DFT results

* a-HfO2 (6.7 OH/nm²), reaction O-H* + BuCHCH2 → O-(BuCHCH2·H)* (BuCHCH2 = 1-hexene), 1.19 nm² cell: HSE06-D3(BJ)//r2SCAN+rVV10 (remark: not checked against measurements; includes a surface proton's move; one patch of a glass that a learned potential made) reaction energy before product desorption, relative to the separated reactants, with the surface annealed -0.80 eV
* the aqueous cleavage of the Si-O bond of Si(NH2)(OH)2-OSiH3 (a cluster model of silicon oxynitride) by water (helped by H3PO4), 3 further explicit waters, etchant at 1 mol/L, associative path: PBE0-D3(BJ)/SMD//B3LYP-D4 (remark: this method missed its lab check; in ωB97M-V/SMD it lies below a neighboring minimum, so is no barrier from that side) Gibbs free energy of the second transition state (H transfer) relative to the separated reactants at 25 °C -5.1 kJ mol⁻¹, Gibbs free energy change at 25 °C from the isolated reactants to the third transition state (transfer of hydrogen) 9.9 kJ mol⁻¹
* bilayer of GaSe-type Ga2SSe (Se-Ga-Ga-S from the bottom) on H-MoTe2 in AbA CbbC stacking, sites lettered from the bottom, anions in capitals, strained to a common lattice: LDA (remark: not checked against measurements) valence band maximum with respect to the top-surface vacuum level -5.388 eV, energy of the conduction band bottom with the top-side vacuum level set to zero -4.334 eV
* the reaction Ta(CH3)3Cl2(g) + 25/2 SiH2Cl2(g) → TaSi2(s) + 15/2 SiHCl3(g) + 3 SiH3CH3(g) + 2 H2(g) + 9/2 HCl(g): ωB97M(2) with measured sublimation enthalpies and rev-vdW-DF2's formation energy of the solid (remark: the same calculation in ωB97M-V missed its lab check) enthalpy change of the reaction at 298 K -0.34 eV
* CH2NH2(ads) → CH2(ads) + NH2(ads) on mixed-terminated (Al/Rh) RhAl(110): harmonic transition-state theory on r2SCAN+rVV10//rev-vdW-DF2 (remark: the same calculation in rev-vdW-DF2 missed its lab check on barriers) log10 k_fwd (s⁻¹) at 200 °C 1.8, log10 k_fwd (s⁻¹) at 300 °C 3.9, log10 k_fwd (s⁻¹) at 400 °C 5.3, log10 of the reverse reaction rate per site in s⁻¹ at unit coverages and 300 °C 3.5
* one Si solute atom at a substitutional site 2.0 Å under the FM Ni(111) surface: rev-vdW-DF2 height of Si relative to the top atomic plane of the clean surface -1.98 Å, shift of Si from its lattice site 0.01 Å, nearest Si–Ni separation 2.43 Å, Bader net atomic charge Q(Si) 0.54 e, change in the slab's magnetic moment -2.9 μB, maximum host-atom displacement Δr_max 0.02 Å
* isolated Ni atom on free-standing monolayer 1H-MoS2 containing a tilt grain boundary of misorientation angle 21.8° made of 5- and 7-membered rings with Mo-Mo homoelemental bonds: HSE06+rVV10 on r2SCAN+rVV10 geometries (remark: the same calculation in r2SCAN+rVV10 missed its lab check) −ΔE_ads at the most stable site, relative to the free atom 4.07 eV, ΔETS for atom permeation, referenced to the gas-phase atom -3.26 eV, energy at the global minimum site vs. adatom on the pristine sheet -1.77 eV, energy of the penetration transition state referenced to the adatom on the pristine sheet -0.95 eV
* β-Si3N4(0001) (6.0 NH2/nm², 6.0 NH/nm²), O atom (bonded to N and Si of the surface) of reacted atomic O (turned into H2NO (with NH2 from the slab, on Si)), coverage 0.67 per nm²: r2SCAN on r2SCAN+rVV10 geometries (remark: other products may be lower) ground-state partial charge on O from Bader analysis -1.01 e, Bader atomic charge q(O) in the core-hole final state, hole charge counted -0.57 e, change in adsorbate Bader electron population from the ground state to the core-hole state (overestimates electron transfer) 0.56